Compound	Symmetry	Case	Method	WF [eV]
Ca3Cu2O4Cl2(101) surface	I4/mmm	11.4 Å thin film	DFT (LDA)	5.33
ordered Ta0.25Nb0.75N(11-20) surface	P-6m2	5.9 Å thin film	DFT-PBE	3.56
InGaTe2	R-3m	(11-20) surface, 6.3 Å film	RPBE	4.16
GdSb	-	(001) film, about 9 Å thick	DFT-PBEsol	4.00
WTe2	-	neutral missing W atom in a sheet, 36 atoms/cell	DFT-PBE	4.37
YScPb(100) surface	I4/mmm	6.7 Å thin film	rev-vdW-DF2	3.62
PtNiGeSi(100) surface	P21	14.6 Å thin film	DFT-PBE	4.66
PbSi2Ge3(010) surface	Imm2	18.4 Å thin film	DFT-PBE	4.40